Relaxed structures from a DFT study of the gas-phase abstraction Ni(EtCp)2 + F → Ni(cyclo[C(CHCH3)CHCHCHCH])(EtCp) + HF

They can include metastable forms and fragments. Learned potentials proposed many of the starting structures.

The reactants' complex (14 C, 1 F, 18 H and 1 Ni atoms, doublet), relaxed in ωB97X-D3(BJ):
34
pbc="F F F"
Ni -0.549 -0.275 -1.035
C -2.673 2.605 -0.6
H -2.911 3.637 -0.299
H -3.501 2.245 -1.231
H -1.766 2.628 -1.224
C -2.469 1.713 0.625
H -3.389 1.699 1.235
H -1.678 2.124 1.268
C -2.109 0.293 0.285
C -1.087 -0.498 0.923
H -0.422 -0.148 1.71
C -1.099 -1.807 0.351
H -0.418 -2.619 0.606
C -2.067 -1.808 -0.681
H -2.258 -2.623 -1.38
C -2.695 -0.526 -0.713
H -3.446 -0.213 -1.438
C 3.156 -2.51 0.354
H 3.484 -3.418 -0.175
H 2.472 -2.815 1.163
H 4.044 -2.058 0.824
C 2.477 -1.534 -0.603
H 1.637 -2.029 -1.119
H 3.175 -1.256 -1.413
C 1.985 -0.27 0.049
C 1.111 0.721 -0.645
H 1.36 0.971 -1.684
C 0.948 1.834 0.317
H 0.406 2.757 0.108
C 1.612 1.519 1.459
H 1.68 2.138 2.357
C 2.248 0.206 1.297
H 2.846 -0.292 2.063
F -0.106 -0.392 -2.752
